Calculated properties

HSE06 predicts that a (111) slab of sulvanite-type copper tantalum telluride (top layer Ta, then Te, from the bulk band edges) has an ionization energy of 4.2 eV. HSE06 gives a (11-1) slab of BaGe2F6 (C2/c) (top layer F, then F (out of GeF), Ge (out of GeF) and F, from the bulk band edges) an electron affinity of 1.4 eV. r²SCAN+U gives a (112) slab of MnSc2TeO8 (Cmmm) (top layer 4 O, then MnSc2Te) a surface energy of 1.4 J/m2. r2SCAN predicts that a dilute Ru solute in Ti2GeSi (P2_1/m) (remark: it replaces Ti) has a heat of solution at saturation of 1.43 eV and a change of volume of -2.1 Å³ per solute atom. HSE06 gives a substitutional C impurity at the O site (CO) in CsOH (cesium hydroxide) (Pnma) (remark: further charges may be stable) a transition level above valence band (+4/+2) of 2.01 eV, a transition level below conduction band (+4/+2) of 3.41 eV, a transition level above valence band (+2/+1) of 3.31 eV, a transition level below conduction band (+2/+1) of 2.11 eV, a transition level above valence band (+1/0) of 3.71 eV and a transition level below conduction band (+1/0) of 1.72 eV. r2SCAN gives a (001) slab of MgCdGe2P4 (I-4) (top layer a half-occupied layer of CdGe, then 2 P, from the bulk band edges) an electron affinity of 3.2 eV. HSE06 gives the (100) surface of InSbS (C2/m) (ending in S over Sb, from the bulk band edges) an electron affinity of 3.8 eV. HSE06 predicts that a random alloy of Cu2ZnSi0.375Ge0.625S4 (Pmn2_1) has a calculated band gap of 2.0 eV. r2SCAN gives Ba3GeO5 (P4/ncc) a nearest neighbours (Ge–O) of 1.76 Å and a nearest neighbours (Ba–O) of 2.62 Å. r²SCAN with HSE06 band edges predicts that a Ta vacancy defect (VTa) in Ag2Ta4O11 (R-3c) (Wyckoff position 6b at (0, 0, 0)) (remark: further charges may be stable) has an emission width at 300 K (electron capture at charge -4) of 0.58 eV. r²SCAN with HSE06 band edges gives a substitutional Mg impurity at the La site (MgLa) in Li5La5Si4N12 (P-4b2) (Wyckoff 2d, x = 0, y = 0.5, z = 0.5) (remark: further charges may be stable) a unpaired electrons (charge 0) of 1 and a unpaired electrons (charge -1) of 0.00. HSE06 predicts that a C–Ga defect pair (CSi–GaSi) in quartz (silica) (P3_221) (remark: shallow levels aren't counted) has a lowest stable charge of -1 e. r2SCAN predicts that a (010) slab of Cu2GaSe2S (Cc) (top layer Cu, then GaSeS) has an outer atoms move out from slab middle (Cu) of -0.56 Å. r²SCAN+rVV10 with HSE06 band edges gives a substitutional Cd impurity at the Cu site (CdCu) in CuC2N3 (copper(I) dicyanamide) (Cmcm) (in equilibrium with the host's decomposition products) a formation energy with Fermi level at valence band top (charge +1) of -1.19 eV, a formation energy with Fermi level at valence band top (charge 0) of 1.07 eV and a formation energy with Fermi level at valence band top (charge -1) of 4.02 eV. HSE06 predicts that a Se vacancy defect (VSe) in Ag2GaBSe4 (I-4) has a transition level above valence band (+2/0) of 0.58 eV, a transition level below conduction band (+2/0) of 1.35 eV, a transition level above valence band (0/-1) of 1.80 eV, a transition level below conduction band (0/-1) of 0.14 eV, a transition level above valence band (-1/-2) of 1.88 eV and a transition level below conduction band (-1/-2) of 0.05 eV. r2SCAN gives the (111) surface of cubic Laves phase SrPd2 (Fd-3m) (ending in half a plane of Pd over Sr) an outer atoms move out from slab middle (Pd) of -0.13 Å.